Computed values

r2SCAN predicts that the (1 0 0) facet of W1 Zn3 (Pm-3m) has a surface energy γ of 2.13 J/m^2.